Simulation summary

MgCdZn2Te4 (Cm) by PBEsol+D3(BJ) => hole conductivity effective mass (directional harmonic mean) 0.235 mₑ
TiV3In2C2 (P3m1, #156) by MS0 => ΔHf -0.5 eV atom⁻¹
TaAg2In (P4mm, #99) by HSE06 hybrid DFT => ΔHf 0.1 eV atom⁻¹
PtCu3 (R-3m, #166), with the lattice vectors of PtNi3 by SOGGA => near-Fermi-level density of states (DOS, window half-width ≈ 0.2 eV) 0.322 states/eV per atom, average Fermi velocity 8.828 10⁵ m/s
LiHfRhSn (F-43m, #216) by DFT-LDA (remark: doubtful) => hole conductivity effective mass (directional harmonic mean) 0.656 mₑ
Ti2Pt (I4/mmm) by HSE06 hybrid DFT => lowest zone-center optical phonon frequency (negative if imaginary) 144.3 1/cm
Pt2CuAl3 (P-3m1, #164) by HSE06 hybrid DFT => computed bandgap 0.0 eV
Ti2MoNbC4 (P4mm, #99) by r2SCAN meta-GGA => crystal density 6.592 g/cm^3, nearest-neighbor distance averaged over all atoms 2.140 Å, unit cell dimension a 3.098 Å, length of lattice vector c 8.732 Å, mean distance d_avg of the 6 nearest atoms from the Mo site 2.195 Å
InGa3As2Sb2 (Amm2, #38) by PET-OMAD-S (machine-learned potential) => Hill shear modulus 28.83 GPa, isotropic Young's modulus in the Voigt–Reuss–Hill (VRH) scheme 73.12 GPa, polycrystalline Poisson's ratio ν (Hill average) 0.268, theoretical Vickers hardness (Hv, empirical model) 4.354 GPa, vL (polycrystal) 4.060 km/s, transverse sound velocity vt of the polycrystalline aggregate 2.286 km/s
Mg2CdZnTe4 (Pmm2), +3.38% shear strain between [010] and [100] by r2SCAN meta-GGA => E_strain 1.108 meV per atom, τ 0.321 GPa
Ta3In (Pm-3n, #223) by r²SCAN+SOC => average volume per atom 19 Å^3/atom
LiAgCdSiSe3Te (P1, #1) by MACE-MPA-0 (machine-learned potential) => lowest zone-center optical phonon frequency (negative if imaginary) 37.24 1/cm
CuSiAsSe (R3m, #160) by HSE06 hybrid DFT => average volume per atom 21 Å^3/atom
H2InCl5 (P1, #1) by HSE06+D3(BJ) => computed smallest direct gap 4.965 eV, hole conductivity effective mass (directional harmonic mean) 1.878 mₑ
LiAg2NbSeS3 (Cm, #8) by PET-OMat-S (machine-learned potential) => average volume per atom 28 Å^3/atom
Y2ScInN4 (Cmmm, #65), uniaxial strain ε = -1% along [010] by rVV10 => E_strain 0.987 meV per atom, axial stress under uniaxial loading (tensile positive) -2.186 GPa